Simulation summary

DFT (r2SCAN) run on Ta3Co5 (space group Cmcm) finished: formation energy from the elements = -0.11 eV/atom
DFT (r2SCAN) run on ZrSb2 (space group I4/mcm) finished: formation energy from the elements = -0.60 eV/atom